First-principles data

Compound & Case & Theory & Remark & Infrared intensity (per cell, summed over both in-plane directions) [km/mol] \\
\hline
(2×1)-reconstructed Si(100) surface with each dimer atom capped by a single H & band of the symmetric C-H stretch of CH3 bonded to C (one mode per cell) at the reacting site after the step Si-H* + Hf(NEtMe)4 → Si-NEtMe* + HfH(NEtMe)3, computational cell 1.2 nm² in area & PBEsol & not checked against measurements; the product may have lower forms; rough, from few k-points & 4.0 \\